First-principles data

| Formula | Case | Functional | Remark | Result |
|---|---|---|---|---|
| amorphous oxide with a metal composition of In:Ga:Zn = 2:1:2 | Zn atom (neighbours O at 1.93, 1.94 and 1.97 Å; H at 1.63 Å; nearest metal Zn at 3.06 Å; 1.63 Å from the defect) at interstitial H (charge -1; as H on metal; nearest metals Zn at 1.6 Å, In at 1.9 Å, Ga at 3.4 Å, Zn at 3.5 Å and Zn at 3.5 Å) | LAK on r2SCAN geometries | such values missed their lab check; a learned potential made the glass; usually not the lowest form at this charge | nuclear quadrupole coupling constant C_Q of ⁶⁷Zn 5.3 MHz; η (EFG) 0.77 |
| amorphous Ga-Zn oxide (Ga:Zn = 1:5) | Zn atom (bonded to 4 O at 1.93 to 1.99 Å) (the lower in coupling of 2 such), defect-free, quenched sample 4 | LAK on r2SCAN geometries | such values missed their lab check; a learned potential made the glass | nuclear quadrupole coupling constant C_Q of ⁶⁷Zn 14.4 MHz |